DFT results

Q: What does DFT (PBEsol) give for rhombohedral Lu6MoO12 (#148)?
A: The formation energy is -3.34 eV per atom.

Q: What does DFT (LDA) give for O6PbSn2Zn (#146) (remark: doubtful: it includes the strain energy of another functional's geometry)?
A: The formation energy is -1.56 eV per atom.

Q: What does MACE-MPA-0 (machine-learned potential) give for Cu3In (#59)?
A: The formation energy is 0.00 eV per atom.

Task: estimate the DFT (LDA) result for Mg2O6Sn3Zn (#6) (remark: doubtful: it includes the strain energy of another functional's geometry).
Answer: formation energy -1.86 eV per atom

Task: estimate the PET-MAD-S 1.6 (machine-learned potential) result for AgGa2Zn (#63).
Answer: formation energy 0.09 eV per atom

Task: estimate the hybrid DFT (HSE06) result for MgCdCu3Al (P63mc).
Answer: formation energy -0.20 eV per atom

Q: What does N12 give for CoCu3In4 (#123) (remark: doubtful: it includes the strain energy of another functional's geometry)?
A: The formation energy is 0.05 eV per atom.

Task: estimate the DFT (PBEsol) result for BaBi2 (#63).
Answer: formation energy -0.68 eV per atom

Q: What does DFT (PBEsol) give for CrN4TiZr2 (#160)?
A: The formation energy is -1.53 eV per atom.

Q: What does optB88-vdW give for AgCuLi3Y3Zn (#174) (remark: doubtful: it includes the strain energy of another functional's geometry)?
A: The formation energy is -0.17 eV per atom.

Q: What does rSCAN give for HfNbO6Pb2 (#225) (remark: doubtful: it includes the strain energy of another functional's geometry)?
A: The formation energy is -2.51 eV per atom.

Task: estimate the hybrid DFT (HSE06) result for Au4Sb4Sr (#87).
Answer: formation energy -0.29 eV per atom

Q: What does hybrid DFT (HSE06) give for ordered Mg0.5Zn0.5La2Ag (#166)?
A: The formation energy is -0.24 eV per atom.

As measured, CaO7Ti2Zr (zirconolite, C2/c) has a formation enthalpy of -3713.8 kJ/mol (298.15 K, oxide melt solution calorimetry).
Q: What does MACE-MPA-0+D3(BJ) (machine-learned potential) give for CaO7Ti2Zr (#5)?
A: The formation energy is -3.35 eV per atom.

Task: estimate the r²SCAN+rVV10 result for TiPtSe2Te2 (P-3m1).
Answer: formation energy -0.64 eV per atom

Task: estimate the SevenNet-l3i5 (machine-learned potential) result for N2O3Y6 (#12).
Answer: formation energy -2.19 eV per atom